Compound & Space group & System & Functional & Remark & Result \\
\hline
Mg4Zn4TeSSe6 & Cm, no. 8 & - & WC & - & harmonic average of the effective mass of holes over crystal directions 0.374 m_0 \\
Li6VSbO8 & P2 & - & LDA & doubtful & harmonic average of the effective mass of holes over crystal directions 1.747 m_0 \\
CoAsO4 & C2/m, no. 12 & free-standing 2D crystal, N = 2 layers & rVV10 & doubtful & harmonic average of the effective mass of holes over crystal directions 3.621 m_0 \\
TeP2O6F2 & P-3, no. 147 & - & rev-vdW-DF2 & doubtful: two programs disagree under rev-vdW-DF2 & harmonic average of the effective mass of holes over crystal directions 3.141 m_0 \\
Mo3S3SeTe2 & Cm, no. 8 & - & r2SCAN+D3(BJ) & - & harmonic average of the effective mass of holes over crystal directions 0.986 m_0 \\
MgAg2GeSe4 & C2, no. 5 & - & GGA-PBEsol & - & harmonic average of the effective mass of holes over crystal directions 0.187 m_0; median ħω of optical transitions 3.714 eV \\
La2ZnPtO6 & P21/c & - & r²SCAN & - & harmonic average of the effective mass of holes over crystal directions 1.876 m_0 \\
CsRb2TcO4 & I-42m & - & SG4 & doubtful & harmonic average of the effective mass of holes over crystal directions 4.260 m_0 \\